First-principles data

orthorhombic ordered Mg0.5Zn0.25Hg0.25Te (Pmm2, orthorhombic)
functional: HSE06
volume: 32.9 Å³/atom

PtMo2Si2 (C2/m), on the lattice of CoMo2Si2
functional: r2SCAN
mean distance to the nearest neighbour: 2.314 Å
mean distance from the Pt site to its 4 nearest neighbours: 2.287 Å

rhombohedral BaPbPCl (R3m, rhombohedral)
functional: PBEsol
remark: without LO-TO splitting
top optical phonon: 247 cm-1

Sr2Pt4Si3 (I-4m2), -3% biaxial strain in the (100) plane
functional: PBEsol
refractive index at 193 nm: 1.551
extinction coefficient at 193 nm: 1.575

rhombohedral ordered MgGa0.5Al1.5O4 (R3m, rhombohedral)
functional: SevenNet-l3i5 (machine-learned potential)
remark: without LO-TO splitting
top optical phonon: 739 cm-1

tetragonal SrCdW2O8 (I-4, tetragonal)
functional: r2SCAN
remark: doubtful
hole mass (harmonic mean over directions): 2.368 m_e

AlB2-type TaB2 (P6/mmm, hexagonal)
functional: PBEsol
density of states within about 0.2 eV of the Fermi level: 0.323 states/eV per atom
mean Fermi velocity: 8.951 10⁵ m/s
elastic constant C11: 623.4 GPa
elastic constant C12: 154.5 GPa
elastic constant C33: 479.5 GPa
elastic constant C44: 233.3 GPa

trigonal Ta3Nb2CrC6 (P3m1, trigonal), -3% uniaxial strain along [1-100]
functional: PBEsol
density of states within about 0.4 eV of the Fermi level: 0.405 states/eV per atom
spin polarisation near the Fermi level: 16.27 %
largest spin moment on one atom: 1.549 μB
energy relative to the unstrained cell: 14.80 meV/atom
uniaxial stress, positive in tension: -14.79 GPa